Computed values

triclinic Po₃Se₂S₄ [P1]
functional: DFT (LDA)
remark: doubtful: it relaxed to a cell whose proportions differ from the given one's by over 8%
hole eff. mass (directional harmonic avg.): 0.123 mₑ
shear modulus (VRH average): 24.10 GPa
E_Hill: 60.78 GPa
largest normal-mode wavenumber at the simulation cell's Brillouin-zone center: 370.4 cm-1
Poisson's ratio (Hill): 0.261
polycrystalline longitudinal elastic wave velocity vl: 3.339 km/s